Computed values

At the HSE06 level, sodium at a substitutional site (NaC) in diamond (C) (neutral, 3 unpaired electrons) (remark: from a small supercell, whose images affect the defect strongly) shows a Na–C interatomic distance (3 closest C neighbours) of 1.88 Å and a distance between Na and its 4th closest C neighbour of 1.90 Å.